Calculated properties

| Crystal | Space group | Theory | Computed absorption threshold measured from the band-gap energy [eV] | Threshold energy for direct absorption of 10 per micrometer [eV] | Coefficient of direct absorption for 589 nm light [per μm] | Ideal PCE at 0.5 μm absorber thickness (direct transitions only) [%] |
|---|---|---|---|---|---|---|
| In4Ti3Br12 | Cm | r2SCAN+U+rVV10 shifted to the HSE06 gap | 0.06 | 1.81 | 1.4 | 14.1 |
| monoclinic uranium oxide tribromide | C2/m | r2SCAN+rVV10 shifted to the HSE06 gap | 0.37 | 3.60 | 0.00 | 5.0 |
| wurtzite CdS | P63mc | r2SCAN+rVV10 shifted to the HSE06 gap | 0.03 | 3.54 | 0.00 | 17.0 |
| tetragonal MgHg$_2$Cd$_2$Se$_5$ | I$\bar{4}$m2 | r2SCAN+rVV10 shifted to the HSE06 gap | 0.04 | 2.05 | 11 | 29.8 |